Computed values

We ran transition-state theory on ωB97M-V//r²SCAN+rVV10 on the reaction OH* + ethanedithiol → C2H5S2* + H2O (ethanedithiol = 1,2-ethanedithiol) on amorphous SiO2 with 4.1 OH per nm² (1.45 nm² cell, gas at 10 Pa) (remark: not checked against measurements; one patch of a glass that a learned potential made; the slab has a lower form) and found that its E_A (Arrhenius) for volatile product desorption at 250 °C is 0.51 eV and its log10[k_des(product) (s⁻¹)] at 250 °C is 11.2.

When the reaction NH2* + BuSH → SBu* + NH3 (BuSH = butanethiol) on amorphous Si3N4 with surface densities of 4.3 NH2 and 4.3 NH per nm² (10 Pa gas pressure, 1.16 nm² cell) is calculated with transition-state theory on r²SCAN+rVV10 (remark: not checked against measurements; its edge-sharing tetrahedra may be unusually reactive; one patch of a glass that a learned potential made; the slab has a lower form), the E_A (Arrhenius) for volatile product desorption at 250 °C is 0.43 eV, the log₁₀ of the Arrhenius prefactor for desorption of the gaseous reaction product, in s⁻¹, at 250 °C is 14.9 and the log10[k_des(product) (s⁻¹)] at 250 °C is 10.7.